Simulation summary

crystal  space group  case  method  remark  result
a free-standing (001) film of 6 cation layers cut from antipolar orthorhombic (Pbca) ZrO2  -  indexed on a 10.1 × 5.3 × 5.1 Å cell, at -3% biaxial strain, bare  PBEsol on r²SCAN+rVV10 geometries  not checked against measurements  surface energy (mean of both faces, relative to the equally strained crystal) 1.68 J/m2; energy relative to the bulk monoclinic (P21/c) phase without strain 551.4 meV per cation; energy of the equally strained crystal that it was cut from relative to the bulk monoclinic (P21/c) phase without strain 116.4 meV per cation; magnitude of the difference between its faces' vacuum levels 0.00 eV
free-standing (0001) film of 4 cation layers cut from layered hexagonal (P63/mmc) GaN  -  indexed on a 3.3 × 3.3 × 4.7 Å cell, bare  r²SCAN+rVV10  not checked against measurements  surface energy (mean of both faces) 0.64 J/m2; energy relative to the bulk wurtzite (P63mc) phase 680.3 meV per cation; energy of the crystal that it was cut from relative to the bulk wurtzite (P63mc) phase 491.3 meV per cation; magnitude of the difference between its faces' vacuum levels 0.03 eV
CoSi2 (cobalt disilicide)  -  (223) facet, fluorite structure, unreconstructed, terrace ending in a whole Si-Co-Si layer, vicinal to (111), lowest-energy edge termination in PBEsol at midway chemical potentials, whose least coordinated atom is Si with 5 neighbours, with 1 more Si atom per period than the crystal and its terraces would have  LDA on rescaled PBEsol geometries  not checked against measurements  surface energy (chemical potentials midway between the pure elements' limits) 2.03 J/m2
unsupported monoclinic θ-Al2O3(100) film (C2/m, 2 cation layers)  -  indexed on a 11.8 × 2.9 × 5.6 Å cell, bare  one-shot HSE06 on r²SCAN+rVV10 orbitals and geometries  not checked against measurements  surface energy (mean of both faces) 0.62 J/m2; energy relative to the bulk α (corundum, R-3c) phase 361.2 meV per cation; energy of the crystal that it was cut from relative to the bulk α (corundum, R-3c) phase 45.1 meV per cation
unsupported (110) nanosheet of 4 cation layers taken from the Pbcn polymorph of GeO2 (isostructural with α-PbO2)  -  indexed on a 4.3 × 5.3 × 4.8 Å cell, bare  r²SCAN+rVV10  not checked against measurements  surface energy (mean of both faces) 1.71 J/m2; energy relative to the bulk rutile (P42/mnm) phase 534.3 meV per cation; energy of the crystal that it was cut from relative to the bulk rutile (P42/mnm) phase 99.7 meV per cation; magnitude of the difference between its faces' vacuum levels 0.01 eV
a free-standing (001) film of 6 cation layers cut from monoclinic (P21/c) HfO2  -  with 2 × (O replaced by 2 F) on each face per 26 Å² cell  LDA on r²SCAN+rVV10 geometries  not checked against measurements  surface energy (mean of both faces, relative to the crystal and free HF and H2O at 0 K) -1.02 J/m2; energy relative to the bulk monoclinic (P21/c) phase and free HF and H2O at 0 K -278.6 meV per cation; energy change from the bare film (per O replaced by 2 F, taking up HF and giving off H2O, negative if favorable) -2.471 eV; magnitude of the difference between its faces' vacuum levels 0.00 eV
freestanding (001)-oriented monoclinic Hf0.5Zr0.5O2 (P21/c) thin film with a thickness of 6 cation layers  -  Hf and Zr in alternate planes, with 1 × (O replaced by NH) on each face per 27 Å² cell  one-shot HSE06 on r²SCAN+rVV10 orbitals and geometries  not checked against measurements  surface energy (mean of both faces, relative to the crystal and free NH3 and H2O at 0 K) 2.17 J/m2; energy relative to the bulk monoclinic (P21/c) phase and free NH3 and H2O at 0 K 602.1 meV per cation; energy of the crystal that it was cut from relative to the bulk monoclinic (P21/c) phase 0.1 meV per cation; energy change from the bare film (per O replaced by NH, taking up NH3 and giving off H2O, negative if favorable) 1.050 eV
freestanding AlN thin film with (100) surfaces and 8 cation layers derived from the Fm-3m rocksalt structure  -  bare  r²SCAN on r²SCAN+rVV10 geometries  not checked against measurements  surface energy (mean of both faces) 1.54 J/m2; energy relative to the bulk wurtzite (P63mc) phase 526.1 meV per cation; energy of the crystal that it was cut from relative to the bulk wurtzite (P63mc) phase 331.0 meV per cation; magnitude of the difference between its faces' vacuum levels 0.00 eV
unsupported (100) thin film of β-phase (C2/m) Ga2O3 with a thickness of 6 cation layers  -  indexed on a 12.2 × 3.0 × 5.8 Å cell, 2×1 cell, with 2 HCl taken up on each face per 35 Å² cell  LDA on r²SCAN+rVV10 geometries  not checked against measurements  surface energy (mean of both faces, relative to the crystal and free HCl at 0 K) -0.26 J/m2; energy relative to the bulk β (C2/m) phase and free HCl at 0 K -47.2 meV per cation; energy change from the bare film (per HCl taken up, negative if favorable) -1.137 eV
ZrAl3  I4/mmm  (103) surface, outer planes as cut: Al/Zr/Al/Al at depths of 0.0/0.5/0.8/1.2 Å, axes: 4.0 × 4.0 × 17.3 Å  RPBE//rev-vdW-DF2  not checked against measurements  surface energy (at mid-range chemical potentials) 1.74 J/m2
NiAl  Pm-3m  (110) surface  rev-vdW-DF2  not checked against measurements  surface energy 1.75 J/m2
freestanding ZnO thin film with (110) surfaces and 9 cation layers derived from the Fm-3m rocksalt structure  -  bare  HSE06 on r²SCAN+rVV10 geometries  not checked against measurements  surface energy (mean of both faces) 1.62 J/m2; energy relative to the bulk wurtzite (P63mc) phase 553.6 meV per cation; energy of the crystal that it was cut from relative to the bulk wurtzite (P63mc) phase 265.5 meV per cation; magnitude of the difference between its faces' vacuum levels 0.00 eV
a free-standing (110) film of 8 cation layers cut from cubic (fluorite, Fm-3m) CeO2  -  with 2 × (O replaced by 2 F) on each face per 42 Å² cell  PBEsol on r²SCAN+rVV10 geometries  not checked against measurements  surface energy (mean of both faces, relative to the crystal and free HF and H2O at 0 K) -0.25 J/m2; energy relative to the bulk cubic (fluorite, Fm-3m) phase and free HF and H2O at 0 K -80.1 meV per cation; energy change from the bare film (per O replaced by 2 F, taking up HF and giving off H2O, negative if favorable) -1.821 eV; magnitude of the difference between its faces' vacuum levels 0.00 eV
WAl5  P6322, no. 182  (10-12) facet, outer planes as cut: Al2/AlW/Al2/AlW at depths of 0.0/0.5/1.0/1.5 Å  optB88-vdW//rev-vdW-DF2  not checked against measurements  surface energy (at mid-range chemical potentials) 1.97 J/m2
anatase TiO2 (001) (bulk I41/amd, free-standing slab, 2 cation layers)  -  bare  r²SCAN+rVV10  not checked against measurements  surface energy (mean of both faces) 1.31 J/m2; magnitude of the difference between its faces' vacuum levels 0.00 eV
PtSi (platinum silicide)  Pnma, no. 62  (111) facet, outer planes as cut: Pt/Si/Pt/Si2 at depths of 0.0/0.8/1.1/1.2 Å, axes: 5.7 × 3.6 × 6.0 Å  optB88-vdW//rev-vdW-DF2  not checked against measurements  surface energy 1.31 J/m2